Simulation summary

- diamond cubic Si, substitutional Cu (Cu_Si), charge -2, spin 1/2, about Cs symmetry, nucleus: Si with 4 Si at 2.36 Å, 7.54 Å from the atom with the most spin, mean of 2 alike: HSE06 atomic spin population (Voronoi partitioning) 0.020 electrons, site-projected net spin of s character (PAW sphere) 0.002 electrons, PAW-sphere p spin population of the atom 0.007 electrons, d-orbital spin population in the atom's PAW sphere 0.001 electrons
- the reaction SiCl3* → SiCl2* + Cl* on Mo/Si-terminated tetragonal MoSi2(110): rev-vdW-DF2 (remark: not checked against measurements) reaction energy E_rxn, non-interacting separate adsorbates -0.04 eV
- the reaction Al(CH3)3F* → Al(CH3)3* + F* on Al-terminated RuAl(100): optB88-vdW//rev-vdW-DF2 (remark: this method puts whole depositions too far uphill) reaction energy E_rxn, non-interacting separate adsorbates 0.16 eV
- amorphous SiO2 with 4.1 OH per nm², reaction O-H* + O-AlMe2* → (O)2AlMe* + CH4 (later ligand exchange; following O-H* + AlMe3 → O-AlMe2* + CH4; the grafted Al is bonded to one O and one OH of the surface), 1.45 nm² cell: rev-vdW-DF2//r2SCAN+rVV10 (remark: not checked against measurements; one patch of a glass that a learned potential made) energy change of reaction, final state = separated products -0.71 eV, reaction energy, final state = products on the surface before desorption -1.00 eV, desorption energy of the gaseous product 0.29 eV
- Ni₂Si (space group Pnma, no. 62), V_Ni-V_Si divacancy: PBEsol + transition-state theory with r2SCAN vibrations (remark: the same calculation in r2SCAN missed its lab check on diffusion in compounds; a lower path may exist) log10 of the defect diffusion coefficient along the c axis in cm²/s at 300 °C -11.4
- elementary step CH₂N* → HCN* + H* at the Al/Ir-terminated (110) surface of IrAl: rev-vdW-DF2 C-H bond length in the transition state (breaking bond) 1.39 Å, rigid-slab imaginary frequency at the first-order saddle point, given as a positive number 434 cm⁻¹, Bader charge on the adsorbate in the transition state (net) -0.96 e, ZPE(TS) − ZPE(reactant state) -0.16 eV
- the reaction SiHCH3* → SiCH3* + H* on Ru(0001): RPBE//rev-vdW-DF2 (remark: a bond is so stretched that an adsorbate may be little more than its pieces) Ea from the adsorbed reactant 0.15 eV
- gas-phase reaction Sn(OEt)4 + H2S → Sn(OEt)3(SH) + EtOH: r2SCAN-D4//PBE0-D3(BJ) (remark: not checked against measurements; the barrier from the reactants' complex may be much higher) one-step barrier height in enthalpy at 298 K with respect to the free reactants -15.9 kJ mol⁻¹